DFT (r2SCAN) gives Al2Co2MnRh2Ti in P-4m2, #115 a nearest-neighbour Co–Al distance of 2.56 Å, a nearest-neighbour Mn–Co distance of 2.56 Å, a nearest-neighbour Rh–Al distance of 2.56 Å and a nearest-neighbour Ti–Rh distance of 2.56 Å.
DFT (r2SCAN) gives Cs2F4O2Os in I4/mmm, #139 a nearest-neighbour Os–O distance of 1.74 Å, a nearest-neighbour Os–F distance of 1.98 Å and a nearest-neighbour Cs–F distance of 3.20 Å.
DFT (r2SCAN) gives Fe2Mn in I4_1/amd, #141 a nearest-neighbour spacing d(Fe–Fe) of 2.53 Å and a nearest-neighbour spacing d(Mn–Mn) of 2.59 Å.
DFT (r2SCAN) gives NaNbSe4Ti in Cm, #8 a nearest-neighbour Ti–Se distance of 2.56 Å, a nearest-neighbour Nb–Se distance of 2.58 Å and a nearest-neighbour Na–Se distance of 2.94 Å.
r²SCAN+U gives CuCrO2 in C2/m a nearest-neighbour Cu–O distance of 1.84 Å and a nearest-neighbour Cr–O distance of 1.99 Å.
DFT (r2SCAN) gives AlGa3Sr3 in C2/m, #12 a nearest-neighbour spacing d(Ga–Ga) of 2.57 Å, a nearest-neighbour Ga–Al distance of 2.69 Å and a nearest-neighbour Sr–Ga distance of 3.25 Å.
DFT (r2SCAN) predicts that As3PS2Sc6 in C2/m, #12 has a nearest-neighbour Sc–P distance of 2.64 Å, a nearest-neighbour Sc–As distance of 2.67 Å and a nearest-neighbour Sc–S distance of 2.68 Å.
r²SCAN+rVV10 predicts that Ca3Cl10Tl4 in I4/mmm, #139 has a nearest-neighbour Ca–Cl distance of 2.64 Å and a nearest-neighbour Tl–Cl distance of 2.99 Å.